First-principles data

| Crystal | Space group | System | Theory | Remark | Result |
|---|---|---|---|---|---|
| ε-AuSn2 | - | (100)-oriented surface, 10.6 Å thick film | PBE | - | density of states within about 0.2 eV of the Fermi level 0.451 states/eV per atom |
| NdY | R-3m | (11-20) surface, 3.6 Å film | PBE | not the ground state | density of states within about 0.2 eV of the Fermi level 3.532 states/eV per atom; spin polarisation near the Fermi level 47.89 %; largest spin moment on one atom 3.457 μB |
| rutile VO2 | P42/mnm | - | rev-vdW-DF2 | - | density of states within about 0.2 eV of the Fermi level 0.530 states/eV per atom; spin polarisation near the Fermi level 90.98 %; largest spin moment on one atom 1.037 μB |
| δ-Ni2Si | - | (100)-oriented surface, 4.9 Å thick film | PBE | - | density of states within about 0.2 eV of the Fermi level 0.747 states/eV per atom |
| ZrSnS2Se2 | P2/m, #10 | 2D sheet, number of layers: 3 | LDA (VWN) | doubtful | density of states within about 0.2 eV of the Fermi level 0.192 states/eV per atom |
| HfGe2 | Cmcm, #63 | (001)-oriented surface, 3.8 Å thick film | r2SCAN | - | density of states within about 0.2 eV of the Fermi level 0.596 states/eV per atom |
| Fe2CoNi | Cmcm, #63 | (001)-oriented surface, 8.1 Å thick film | PBEsol | - | density of states within about 0.2 eV of the Fermi level 0.832 states/eV per atom; spin polarisation near the Fermi level -54.16 %; largest spin moment on one atom 2.880 μB |
| InAu2Bi | P-6m2 | - | PBE | - | density of states within about 0.2 eV of the Fermi level 0.347 states/eV per atom; mean Fermi velocity 10.32 10⁵ m/s |
| HfZrNbN3 | Imm2, #44 | (010)-oriented surface, 9.0 Å thick film | PBE | doubtful | density of states within about 0.2 eV of the Fermi level 0.397 states/eV per atom |
| 6R-TaS2 | - | 2D sheet, number of layers: 2 | PBE | - | density of states within about 0.2 eV of the Fermi level 0.598 states/eV per atom |
| ordered Hf0.5Zr0.5Si | P21/m, #11 | - | PBE | - | density of states within about 0.2 eV of the Fermi level 0.254 states/eV per atom |
| NaIn2 | P6/mmm | (10-11) surface, 13.8 Å film | PBEsol | - | density of states within about 0.2 eV of the Fermi level 0.453 states/eV per atom |